Gd3CuO6 (Amm2) was studied in derived from displacements and Berry phases for the dielectric response (r²SCAN+U), where its lowest polar phonon frequency equals 104 cm^-1.

alpha-bismuth iron oxide was studied in derived from displacements and Berry phases for the dielectric response (r²SCAN), where its lowest polar phonon frequency equals 81 cm^-1.

Within derived from displacements and Berry phases for the dielectric response (r²SCAN+U), Ca2Mo3O8 (P-1) is found to have a lowest polar phonon frequency of 158 cm^-1.

Within derived from displacements and Berry phases for the dielectric response (r²SCAN+U), α-Cu3V2O8 (P-1) is found to have a lowest polar phonon frequency of 88 cm^-1.

Ge2MoO6 (C2/c) was studied in derived from displacements and Berry phases for the dielectric response (r²SCAN+U+rVV10), where its lowest polar phonon frequency equals 119 cm^-1.

CuZnW2O8 (P1) was studied in derived from displacements and Berry phases for the dielectric response (r²SCAN), where its lowest polar phonon frequency equals 81 cm^-1.

TiV3O9 (Cc) was studied in derived from displacements and Berry phases for the dielectric response (r²SCAN+U), where its lowest polar phonon frequency equals 53 cm^-1.

Within derived from displacements and Berry phases for the dielectric response (r²SCAN+U), Li2FeInO4 (I-4m2) is found to have a lowest polar phonon frequency of 126 cm^-1.

Within derived from displacements and Berry phases for the dielectric response (r²SCAN), Cd2MnSnO6 (R3) is found to have a lowest polar phonon frequency of 158 cm^-1.

Within derived from displacements and Berry phases for the dielectric response (r²SCAN+U), AlVO3 (R-3) is found to have a lowest polar phonon frequency of 290 cm^-1.

manganese monouranate (Imma) was studied in derived from displacements and Berry phases for the dielectric response (r²SCAN+U), where its lowest polar phonon frequency equals 161 cm^-1.

Within derived from displacements and Berry phases for the dielectric response (r²SCAN+U), hübnerite (manganese tungsten oxide) is found to have a lowest polar phonon frequency of 150 cm^-1.

Within derived from displacements and Berry phases for the dielectric response (r²SCAN+U), NaTiF4 (Pbcn) is found to have a lowest polar phonon frequency of 47 cm^-1.

Within derived from displacements and Berry phases for the dielectric response (r²SCAN+U), V3MoO6 (R3) is found to have a lowest polar phonon frequency of 230 cm^-1.

Cu2CoSiO5 (C2/m) was studied in derived from displacements and Berry phases for the dielectric response (r²SCAN+U), where its lowest polar phonon frequency equals 83 cm^-1.

Within derived from displacements and Berry phases for the dielectric response (r²SCAN), Li8TaO6 (P-1) is found to have a lowest polar phonon frequency of 185 cm^-1.